| Crystal | Symmetry | Functional | Volume per atom [Å^3/atom] |
|---|---|---|---|
| NiSn2 | Fm-3m | DFT (PBEsol) | 19.9 |
| Mg<sub>2</sub>CdY<sub>3</sub>Cu<sub>3</sub> | Amm2, no. 38 | DFT (r2SCAN) | 21.0 |
| Rh<sub>3</sub>Co<sub>2</sub>Al<sub>5</sub> | P2/m, no. 10 | PET-OMat-S (machine-learned potential) | 12.8 |
| Sr<sub>6</sub>Sn<sub>2</sub>O | P-3m1, no. 164 | DFT (PBEsol) | 30.9 |